Crystal, Symmetry, Case, Functional, Remark, Result
antipolar orthorhombic Pbca Hf0.5Zr0.5O2 with an erbium cation fraction of 6.25% and a compensating oxygen-vacancy concentration of 1.56% of O sites, -, "epitaxially strained to the (001) plane of the polar phase at 0% biaxial strain, in its own lowest-energy orientation, single Hf15Zr15Er2O63 SQS", r²SCAN+rVV10, not checked against measurements, energy relative to the polar Pca21 film -11.4 meV per formula unit
a-InGaZnO4 at a low density of 5.53 g/cm³, -, "O atom (neighbours Ga at 1.86 Å (which has 4 O), Zn at 2.01 Å (3 O), Zn at 2.04 Å (4 O), In at 2.56 Å (6 O); 2.45 Å from the defect) at an O vacancy (charge +2; the missing O was bonded to 2 Ga and 2 Zn; nearest metals Zn at 2.1 Å, Ga at 2.3 Å, Ga at 2.4 Å, Zn at 2.4 Å and Ga at 2.9 Å), 1 eV broadening applied, energy calibrant: measured ZnO peak", r²SCAN with a full core hole, such values missed their lab check; a learned potential made the glass, onset of the O K-edge absorption (where the cross-section reaches 0.25 Mb) 531.58 eV; centroid of the O K-edge absorption (over 528 to 548 eV) 538.39 eV; peak energy of the O K-edge absorption (1st of 2 peaks) 534.4 eV; peak energy of the O K-edge absorption (2nd of 2 peaks) 539.2 eV
α-cristobalite SiO2(101) surface with 4.9 single silanol groups/nm², -, "reaction O-H* + Nb(OEt)5 → O-Nb(OEt)4* + EtOH (first ligand exchange), 1.63 nm² surface cell", r²SCAN+rVV10, -, length of the new Nb-O bond in the product 1.95 Å
amorphous In-Ga-Zn-O (In:Ga:Zn = 10:1:1), -, "O atom (bonded to 3 In and 1 Zn; 2.88 Å from the defect) at an O vacancy holding one H (charge +1; as H on metal; the missing O was bonded to 3 In and 1 Zn; nearest metals In at 2.2 Å, In at 2.3 Å, Zn at 2.7 Å, In at 2.7 Å and Zn at 3.6 Å)", LAK on r²SCAN geometries, such values missed their lab check; a learned potential made the glass, quadrupole coupling C_Q of ¹⁷O 2.79 MHz
bixbyite lanthanum oxide, -, interstitial platinum (Pt_i), HSE06, "a lower state may be missing; spin-orbit coupling matters here, and is left out; less sure for a partly filled d or f shell; r2SCAN misplaces the host's 4f levels; the host's gap may be too narrow; the guest may have taken a host atom's site; this method missed its lab check", transition level above valence band (0/-2) 3.96 eV; transition level below conduction band (0/-2) 0.99 eV
HfSiO4 (hafnium silicate), I4_1/amd, "substitutional nickel on the hafnium site (Ni_Hf), charge -2, spin 1, about C2v symmetry, nucleus: O with 1 Si at 1.61 Å, 1 Hf at 2.06 Å and 1 Ni at 2.13 Å, 2.13 Å from the atom with the most spin, mean of 2 alike", HSE06, -, isotropic ¹⁷O hyperfine coupling a -16.3 MHz; axial ¹⁷O hyperfine coupling b (A∥ = a + 2b) -4.36 MHz; quadrupole coupling eQVzz/h of ¹⁷O -3.24 MHz; field-gradient asymmetry η 0.59; net spin on the atom (in its Voronoi cell) 0.039 electrons; net s spin on the atom (in its PAW sphere) 0.004 electrons
Bi2O2Se (bismuth oxyselenide), I4/mmm, "cleavage on the (101) plane, anti-ThCr2Si2-type structure, cut between atomic planes 1.10 Å apart, with Bi outermost on both sides", r2SCAN, -, rigid separation energy (at a rigid opening of 0.15 Å) 0.043 J/m²; rigid separation energy (at a rigid opening of 0.3 Å) 0.148 J/m²; rigid separation energy (at a rigid opening of 0.45 Å) 0.287 J/m²; rigid separation energy (at a rigid opening of 0.6 Å) 0.439 J/m²; rigid separation energy (at a rigid opening of 0.8 Å) 0.642 J/m²; rigid separation energy (at a rigid opening of 1.05 Å) 0.873 J/m²
short-circuited TiN(111)/Hf0.5Zr0.5O2(001)/TiN(111) capacitor with a polar Pca2_1 film and Ti-terminated electrodes, -, "single-domain ordered alloy with 8 cation layers, abrupt contacts to rock-salt TiN strained to the film's lattice, zero of polarization at cubic fluorite, polarized toward the top contact, where 1/2 N is added per outermost cation", PBEsol with a finer k-mesh on r²SCAN+rVV10 geometries, "the same calculation in HSE06 missed its lab check; a band edge is near the Fermi level in r2SCAN+rVV10, so carriers may spill into the film; electrons in the film probably pin an interface's barrier", electron barrier (interface that the polarization points toward) 0.25 eV
the second intermediate in the aqueous cleavage of the Si-O bond of SiF3-OTi(OH)3 (a cluster model of a silicate of Ti) by F⁻, -, "3 further explicit waters, etchant at 1 mol/L, associative path; at this point: adduct", B3LYP-D4/C-PCM, -, Si-O distance (bond to the leaving group) 1.769 Å
antiparallel bilayer of MoSi2N4 sliding from AbBcBbA BaAcAaB to AbBcBbA CbBaBbC stacking, -, "stacking listed bottom to top, anions in uppercase", optB86b-vdW, not checked against measurements, peak interlayer shear stress (out of AbBcBbA BaAcAaB stacking) 1096 MPa
amorphous Si3N4 with 4.3 NH2 and 4.3 NH per nm², -, "reaction N-H* + SiH3(NiPr2) → N-SiH3* + HNiPr2 (first ligand exchange), 1.16 nm² surface cell", r²SCAN+rVV10, one patch of a glass that a learned potential made, calculated gap of the thin slab with its surface states (before the step) 3.74 eV
clean (100) face of germanium with p(2×2)-ordered buckled dimers, -, "band of the antisymmetric C-H stretch of CH3 bonded to C (7 modes per cell) at the reacting site after the step Hf(NEtMe)4 → Hf(NEtMe)3* + NEtMe*, 1.3 nm² supercell", r²SCAN+rVV10, the product may have lower forms, mean length of the stretching bonds 1.093 Å; Cartesian force constant between the bond's two atoms (along the bond) 29.7 eV/Å²
the reaction 4 Ti(CH3)Cl3(g) + Al(CH3)3(g) → TiAl(s) + 3 TiCl4(g) + 7 CH3(g), -, -, rev-vdW-DF2, "this method missed its lab check, putting depositions too far uphill", electronic reaction energy 11.71 eV; reaction free energy with each gas at 1 bar (200 °C) 8.19 eV; reaction free energy with each gas at 1 bar (300 °C) 7.57 eV; reaction free energy with each gas at 1 bar (400 °C) 6.96 eV
a regular Si-O bond near the interface of SiO2 on Si(001), -, "0.7 Å into the amorphous SiO2 from interface 1, total charge 0, reaction: among the atoms of Si-O + HF, a step that breaks F-H and forms Si-F and O-H", HISS, one path at one site in one model; the reactants have a lower arrangement; not checked against measurements, reaction energy (final less initial state) 0.59 eV
a-SiO2 on a-InGaZnO4, -, In atom (bonded to 4 O at 1.98 to 2.32 Å; 2.9 Å from the defect's centre; 1.6 Å into the amorphous SiO2 from the interface) at an O vacancy with added N (charge +5; 0.5 Å into the amorphous InGaZnO4 from the interface) in a stack, PBEsol ΔSCF on HSE06 geometries, atoms' shifts narrowly missed their lab check; one small model of the interface; includes a wider rearrangement of the stack; an unsure alignment; atoms move off their sites; the passivant doesn't stay bonded at the defect, core-level In 3d binding-energy shift (relative to the same atom without the defect) 1.85 eV; initial-state part of the In 3d shift (relative to the same atom without the defect) 1.78 eV; final-state (screening) part of the In 3d shift (relative to the same atom without the defect) 0.07 eV
"hydroxylated wurtzite ZnO(0001), with 5.6 bridging OH per nm²", -, "surface Zn atom (bonded to 3 O, and to N of the adsorbate; 1.2 Å below the adsorbate-free surface's top heavy atom; one of 2 alike) beside intact adsorbed SiMe2(NMe2)2, coverage 0.92 per nm²", PBEsol ΔSCF on r²SCAN+rVV10 geometries, "its lab check passed, but had no case like this; the slab has an unscreened polarization field; the slab's own field lowers the top's lines by roughly 0.2 eV against the substrate's; its calibration, in a metal, may not carry over; a bond of the surface opens", "core-level Zn 2p3/2 binding energy (from the vacuum level of the adsorbate-free surface, calibrated to one measured line) 1024.23 eV"
decomposition of adsorbed Ru(acac)3 to adsorbed Ru(acac)2 and adsorbed acetylacetonate on the ruthenium (10-15) surface precovered with 5.9 oxygen atoms per square nanometer, -, "1.69 nm² cell, acac: acetylacetonate", RPBE//rev-vdW-DF2, "the layer rearranges into a higher form than its reference, and a lower one may exist; the search may have missed a lower arrangement of the layer; the reactant is unbound in this method, so this means little", activation barrier from the adsorbed reactant 0.50 eV
Ni3Si (trinickel silicide), Pm-3m, neutral nickel monovacancy (V_Ni), optB86b-vdW on r²SCAN geometries, not checked against measurements, formation energy (against bulk Ni) 1.56 eV
reaction ZrCp2Cl2* + H* → ZrCpCl2* + CpH* on Al-terminated D023-ZrAl3(110), -, -, rev-vdW-DF2, "this method missed its lab check; a lower path, on which other bonds change too, may exist; only an estimate, as no saddle converged", activation barrier from the separately adsorbed reactants 1.53 eV
W, Im-3m, "Pd migration by the vacancy mechanism, path: the lowest for long-range travel, on W's site, paired with a vacancy of W", r2SCAN, the same calculation in PBEsol missed its lab check, migration volume (positive if pressure raises the barrier) 1.0 Å³; slope of the migration barrier with tensile biaxial strain in the (110) plane (minimum over orientations) -104 meV/%; slope of the migration barrier with tensile biaxial strain in the (110) plane (maximum over orientations) 55 meV/%; slope of the migration barrier with tensile strain under uniaxial stress along [100] -9 meV/%
"Ge dangling bond with mixed back-bonding (two Si, one Ge) near SiO2-covered relaxed Si0.75Ge0.25(001)", -, "1.4 Å into the Si0.75Ge0.25 from interface 1, total charge +1, reaction: Ge-H + H on an anion → bare Ge + H2", HSE06 + transition-state theory with a kT/h prefactor, one path at one site in one model; this method missed its lab check, log10 of the zero-point-corrected reverse rate per second (at 125 °C) 8.8; log10 of the zero-point-corrected reverse rate per second (at 400 °C) 10.7
"hydroxylated monoclinic HfO2(-111), with 2.3 terminal OH and 2.3 bridging OH per nm²", -, "band of the bend of OH bonded to two Hf (the 5th highest in wavenumber of 5 such; one mode per cell) at the reacting site after the step O-H* + TiCl4 → O-TiCl3* + HCl, 1.3 nm² cell", r²SCAN+rVV10, not checked against measurements; the product may have lower forms, "infrared intensity (per cell, field normal to the surface) 3.5 km/mol"
β-gallium oxide, -, "substitutional lithium on the gallium site (Li_Ga), charge -1, spin 1/2, on the Ga site with 4 O at a mean 1.84 Å, about Cs symmetry, nucleus: Ga with 4 O at 1.78 to 1.88 Å, 3.48 Å from the atom with the most spin, mean of 2 alike", DD-PBE0 on HSE06 geometries, the isotropic part lacks core polarization, isotropic ⁶⁹Ga hyperfine coupling a -2.79 MHz; axial ⁶⁹Ga hyperfine coupling b (A∥ = a + 2b) 0.38 MHz
Al(Me-amd)(C2H5) adsorbed on Al/Cu-terminated θ-CuAl2(101), -, "Me-amd: N,N'-dimethylacetamidinate", r²SCAN+rVV10//rev-vdW-DF2, the same calculation in rev-vdW-DF2 missed its lab check, "formation energy (against Al(s), CH4(g), NH3(g) and H2(g)) 3.93 eV"